First-principles data

crystal, symmetry, method, remark, result, expt.
C2N2NbZr3, P-6m2, GGA-PBEsol, -, density of states within about 0.2 eV of the Fermi energy 0.365 states/eV per atom; shear modulus (VRH average) 160.4 GPa; VRH Young's modulus 400.4 GPa; C11 494.6 GPa; C12 152.9 GPa; C13 138.8 GPa, -
Cd2Hg2SSe2Te, C2, HSE, -, cell volume per atom 29.7 Å3/atom, -
HfPb2Se6Ti, P-1, PET-MAD-S 1.6 (machine-learned potential), doubtful: the cell and its end members may not have kept one structure, ΔH_mix relative to PbHfSe3 (P-1) and PbTiSe3 (P-1) 0.452 meV atom⁻¹, -
Ge4NbV4, I4/m, GGA-PBEsol, -, density of states within about 0.2 eV of the Fermi energy 0.875 states/eV per atom, -
Li3O4U, I4/mmm, MACE-MPA-0 (machine-learned potential), -, cell volume per atom 10.8 Å3/atom, -
BaPtZnIn, R3m, r2SCAN+SOC, -, cell volume per atom 26.6 Å3/atom, -
AgCu2, P63/mmc, vdW-DF3-opt2, -, cell volume per atom 13.6 Å3/atom, -
antimonselite (antimony selenide), -, HSE06+D3, -, computed VBM–CBM gap 1.43 eV, "band gap 1.16 eV (indirect, optical absorption threshold)"